Simulation summary

interstitial H in non-crystalline In-Zn oxide of metal ratio In:Zn = 2:1 (site average, EF at the conduction-band edge, referenced to ½H₂) was studied in DFT-HSE06 (remark: a learned potential made the glass; not checked against measurements), where its formation energy of the defect in the +1 charge state equals -1.26 eV.